Calculations on Pt₃CoSi₈ [Pm3̄m, no. 221] with SCAN (remark: doubtful: it includes the strain energy of another functional's geometry) yield an E_f of -0.6 eV/atom.